crystal, symmetry, system, theory, remark, result
bilayer α-In2Se3 (tetrahedral sides facing each other) sliding from AcBbA BcCaB to AcBbA CaAbC stacking, -, "P_⊥ = 8 GPa, sites bottom → top, anions uppercase", r²SCAN+rVV10, not checked against measurements, magnitude of the electrostatic potential step across a lone α-In2Se3 layer on this lattice 1.364 V
fluorite-type PtGa2, Fm-3m, -, RPBE, not checked against measurements, electron-phonon mass enhancement parameter λ 0.754; transport EPC constant λ_tr 0.728; ω_ln (log-averaged phonon frequency) 8.43 meV
amorphous In-Ga-Zn oxide (In:Ga:Zn = 1:2:1), -, hydroxyl's O at interstitial H (charge +1), LAK with a full core hole on r²SCAN geometries, such values missed their lab check; a learned potential made the glass; some sites include a lasting rearrangement of the glass, "center of gravity of the O K-edge absorption spectrum between 528 and 548 eV (broadened by 1 eV, calibrated against the measured peak of ZnO, highest of 15 sites) 540.03 eV; O K-edge centroid scatter (1σ, 15 sites) 0.28 eV; mean shift of the O K-edge absorption onset relative to the same atom in the defect-free structure (15 sites) 1.70 eV; O K-edge XANES onset shift vs. the same atom without the defect (min of 15 sites) 0.89 eV; edge-onset shift ΔE in the O K-edge absorption spectrum versus the same atom in the defect-free host, highest of 15 sites 2.54 eV; standard deviation (1σ) of the O K-edge absorption onset shift over 15 sites 0.52 eV"
3C-SiC, F-43m, "Ru on Si's site, neutral", HSE06 (partly with r²SCAN force constants) + T-matrix and Boltzmann transport, "the same calculation in r2SCAN missed its lab check; may not be converged in the phonon mesh; from a small supercell, whose images affect the defect strongly", defect density required to reduce the lattice thermal conductivity by 10% at 300 K 1.9e+18 cm⁻³; defect density required to reduce the lattice thermal conductivity by 50% at 300 K 6e+19 cm⁻³